Computed values

rev-vdW-DF2 run on substitutional O at the Ru site 4.3 Å below the Al-terminated RuAl(100) surface, relaxed O position: off-site finished: O z-coordinate relative to the top atoms of the clean slab (positive towards vacuum) = -5.11 Å, off-site displacement of O = 1.12 Å, O–Al NN distance = 1.86 Å, Bader charge of the oxygen atom = -1.42 e, maximum displacement of the host atoms = 0.08 Å
rev-vdW-DF2 run on transition state of oxygen in-diffusion at the Ni–Si-terminated NiSi(111) surface, axes b < a < c, the most weakly bound atom of an adsorbed layer of 5.2 O atoms/nm² (4 per cell), with the others left on the surface, between its most stable site on the surface and that up to 2.15 Å deep (remark: the layer reconstructs the surface, and other reconstructions may be lower; the saddle leads to a state with a displaced host atom) finished: O z-coordinate relative to the top atoms of the clean slab (positive towards vacuum) = -0.02 Å, O–Si NN distance = 1.77 Å, O–Ni NN distance = 2.04 Å, minimum separation between this O and the remaining O adatoms = 2.37 Å, Bader charge of the oxygen atom = -1.51 e